Simulation summary

bare W(110), reaction Hf(NMe2)4 → C8H23HfN4* + H* (by C-H scission; Hf(NMe2)4 = tetrakis(dimethylamido)hafnium) at a full inhibitor layer of benzenethiol (bound by PhSH → C6H5* + S* + ½ H2; 2.0 per nm²), 1.48 nm² cell
functional: rev-vdW-DF2//r²SCAN+rVV10
remark: not checked against measurements; a product has no bond to the surface, and might desorb
reaction energy to the adsorbed products, relative to the separated reactants: -0.48 eV

Hf0.5Zr0.5O2 in the polar orthorhombic Pca2_1 structure with La replacing 6.25% and Si replacing 3.12% of the cations, charge-balanced by vacancies on 1.56% of the O sites, zero external stress, random alloy modelled by one Zr15Hf14La2SiO63 SQS
functional: HSE06 on r²SCAN+rVV10 geometries
remark: not checked against measurements
theoretical band-gap energy (counting any defect levels): 5.4 eV